wurtzite GaN (P63mc), Li on Ga's site, charge -2 / r2SCAN / separation between the lithium atom and each of its 3 nearest nitrogen atoms: 2.03 Å / Li–N bond-stretching force constant (3 nearest N neighbours): 2.1 eV/Å² / Li–N distance (4th nearest N atom): 2.04 Å / Li–N stretching force constant for the 4th nearest N atom: 1.7 eV/Å²